Simulation summary

At the M06 level, Cd2Ge2PAs3 [C2] shows a calculated band gap of 1.17 eV.
According to hybrid DFT (HSE06), Pr2S2Te [I4/mmm, tetragonal] has a calculated band gap of 1.53 eV.
According to hybrid DFT (HSE06), Zr2CoSb [P2_1/m, monoclinic] has a calculated band gap of 0.00 eV.
At the hybrid DFT (HSE06) level, W2TiMoS8 [P3m1, trigonal] (+0.8% (0001) biaxial strain) shows a calculated band gap of 0.00 eV.
At the hybrid DFT (HSE06) level, CaInBr3 [R3m] shows a calculated band gap of 4.50 eV.
According to MS-PBEl, KOsOBr4 [C2/m, monoclinic] (-2.4% strain applied along the [001] axis) has a calculated band gap of 0.00 eV.
According to hybrid DFT (HSE06), GaAl4BP6 [Cm, monoclinic] (+2% strain applied along the [010] axis) has a calculated band gap of 1.80 eV.
According to GLLB-SC, ordered Si0.5Ge0.5O2 [I-4, tetragonal] ([100], [001] shear strain component = +1.8%) has a calculated band gap of 8.54 eV.
Experiment gives PbO (β-PbO massicot, orthorhombic, Pbcm) at ambient pressure a band gap of 2.7 eV. According to v2-sregTM, β-lead(II) oxide (1 GPa) has a calculated band gap of 2.07 eV.
At the M06-SX level, MgSn2I6 [C2/m, monoclinic] shows a calculated band gap of 2.93 eV.
According to HSE06+D3(BJ), C8H4N2S2 [P2_1/c, monoclinic] has a calculated band gap of 3.77 eV.
At the DFT (r2SCAN) level, Hf6Bi2As [P-62m, hexagonal] (in the unit cell of Hf6Sb2As) shows a calculated band gap of 0.00 eV.
At the DFT (r2SCAN) level, Nb3TaC3 [R3m, rhombohedral] shows a calculated band gap of 0.00 eV.
As measured, unstrained TiGe2 (Fddd) has a band gap of 0 eV (metallic, no gap). At the DFT (PBEsol) level, C54 titanium digermanide (+1% (010) biaxial strain) shows a calculated band gap of 0.00 eV.
At the TASK level, Na3InCl6 [R-3, rhombohedral] shows a calculated band gap of 5.53 eV.
According to GW (G0W0 from r2SCAN), Sr2PbH8 [C2/m, monoclinic] has a calculated band gap of 2.70 eV.
According to SG4, VMo3 [Fm-3m, cubic] (2.5 GPa) has a calculated band gap of 0.00 eV.
At the OFR2 level, Ru2Al3 [I4/mmm, tetragonal] ((001)-plane biaxial strain: -1.5%, cell clamped out of plane) shows a calculated band gap of 0.00 eV.
According to TASK, BaCo2F6 [P-31m, trigonal] has a calculated band gap of 1.45 eV.
When unstrained SrHfO3 (cubic perovskite, Pm-3m) is measured, the band gap is 6.1 eV. At the GLLB-SC level, tetragonal strontium hafnate (+1.5% uniaxial deformation along [110], cell otherwise fixed) shows a calculated band gap of 7.09 eV.
According to HSE06+D3(BJ), ordered NbTe0.25S1.75 [P3m1, trigonal] has a calculated band gap of 0.00 eV.
According to hybrid DFT (HSE06), ordered Cd0.125Hg0.375Mg0.5S0.25Se0.75 [Cm, monoclinic] (-1% strain applied along the [010] axis) has a calculated band gap of 1.19 eV.
According to hybrid DFT (HSE06), CsRbNa2Cd2O4 [C2] (+1.2% biaxial strain in the (001) plane) has a calculated band gap of 2.63 eV.
At the vdW-DF2 level, PtSe5SF2 [P1, triclinic] shows a calculated band gap of 0.96 eV.